Computed values

| Formula | Symmetry | Method | Remark | Result | experiment |
|---|---|---|---|---|---|
| Fm-3m ErSb(100) on I-42d CuGaTe2(110) | - | r²SCAN+rVV10 | - | shortest distance across the interface 2.62 Å; interface dipole potential step ΔV -0.493 eV | - |
| cubic Hf₂TcIn | Fm3̄m, cubic | DFT-r2SCAN | - | theoretical density 12.30 g/cm3; ΔE vs. competing phases 185 meV per atom; crystal binding energy relative to isolated atoms 5.62 eV per atom; total density of states (TDOS) at EF 0.43 per eV per atom | - |
| monoclinic CsSO₂F | P2₁/m, monoclinic | r²SCAN+rVV10 | - | volume 21 Å^3/atom | - |
| TiC(100)/Be(0001) | - | r²SCAN+rVV10 | - | work per unit area to separate the interface into two free surfaces 2.46 J m-2; shortest distance across the interface 1.79 Å; CPD -0.757 eV | - |
| orthorhombic NbNiB₃ | Cmcm, orthorhombic | DFT-r2SCAN | the magnetic order is undecided | total magnetic moment per atom 0.0 μB per atom | - |
| L12 Ni₃Si | - | DFT-r2SCAN | - | modulus of elasticity in shear 117 GPa; Young's modulus of elasticity 302 GPa | Young's modulus 139.3 GPa |
| Au(110)/ZnSb(001) contact, lattice match 4 | - | r²SCAN+rVV10 with HSE06 band edges | this method failed a lab check: a barrier's change between two metals on one substrate | n-SBH 0.565 eV; p-SBH 0.0990 eV | - |
| NaInSe₂(101̄4)/Sb₂Se₃(100), lattice match 2 | - | r²SCAN+rVV10 | - | work per unit area to separate the interface into two free surfaces 0.294 J m-2; shortest distance across the interface 2.92 Å; interface dipole potential step ΔV 0.0355 eV | - |
| LaSeF(101̄2)/Si₃Ge(210) [diamond structure (310)] heterostructure | - | r²SCAN+rVV10 with HSE06 band edges | - | Ev(LaSeF) - Ev(Si₃Ge) -1.55 eV; Ec(LaSeF) - Ec(Si₃Ge) 0.0764 eV | - |
| Fm-3m Al(111) on P-3c1 Mg4Nb2O9(0001) | - | r²SCAN+rVV10 with HSE06 band edges | this method failed a lab check: a barrier's change between two metals on one substrate | n-SBH 1.81 eV; p-SBH 3.43 eV | - |
| R-3m Sb(01-15) on F-43m AlAs(110) | - | r²SCAN+rVV10 with HSE06 band edges | this method failed a lab check: a barrier's change between two metals on one substrate | n-SBH 1.01 eV; p-SBH 0.969 eV | - |
| Im-3m W(110) on Fm-3m ScS(100) | - | r²SCAN+rVV10 | - | work per unit area to separate the interface into two free surfaces 2.26 J m-2; shortest distance across the interface 2.54 Å; CPD 2.35 eV | - |